First-principles data

At the DFT (r2SCAN) level, the complex formed by a substitutional P impurity at the Ge site and a substitutional B impurity at the Ge site (PGe–BGe) in zinc-blende SiGe (an ordered alloy, charge 0, Cs symmetry, local vibrational mode: the 6th highest of 10, mostly of atoms other than the defect's B and P, in a phonon gap) shows a fraction of the mode's kinetic energy on a Si atom 2.10 Å from the defect's B atom (3rd largest fraction among 3 such atoms) of 0.03 and a fraction of the mode's kinetic energy localized on the defect's P atom of 0.02.

According to PBEsol on HSE06 geometries, the complex formed by a substitutional P impurity at the Ge site and a substitutional Hf impurity at the Ge site (PGe–HfGe) in α-quartz GeO2 [P3121, no. 152] (charge 0, spin 1/2, about C1 symmetry, nucleus: P with 4 O at 1.53 to 1.56 Å, part of the defect, 3.55 Å from the atom with the most spin) (remark: this charge is never the stable one; the isotropic part lacks core polarization; in a test radical the isotropic part was over 25% off the all-electron value) has an isotropic component of the phosphorus-31 hyperfine tensor of -0.63 MHz and a ³¹P dipolar HFC A_dip (A∥ = A_iso + 2A_dip) of 1.38 MHz.

According to DFT (LDA), an α-In2Se3-type single layer of GaInSe2Te whose five atomic planes run Se, Ga, Te, In, Se from the bottom up (the polar form is the one with its fourfold metal below, in a form with one fourfold metal, as in the polar form, but sheared, on its own relaxed lattice) (remark: not checked against measurements; rough, as the gap is nearly or fully closed; the gap closes away from the polar form, so it's sensitive to the k-mesh) has an E − E_polar of -1.54 meV per 5-atom cell.

At the r2SCAN ΔSCF level, an O atom (neighbours Ga at 1.83 Å (which has 4 O), Ga at 1.99 Å (5 O), Zn at 2.09 Å (4 O); 3.23 Å from the defect) at an O vacancy (charge 0; the missing O was bonded to 2 Ga and 1 Zn; nearest metals Zn at 1.3 Å, Ga at 1.5 Å, Ga at 2.9 Å, Ga at 3.2 Å and Ga at 3.3 Å) in In-Ga-Zn oxide (amorphous, 1:4:1 metal atomic ratio) (remark: not checked against measurements; a learned potential made the glass) shows a ΔE_B(O 1s) with respect to the pristine-film O average of -0.43 eV.